Computed values

A neutral S vacancy in a sheet of MoS2 (under +1.2% of biaxial strain in its plane, 36-atom cell) was studied in revTPSS, where its ionisation energy equals 5.83 eV.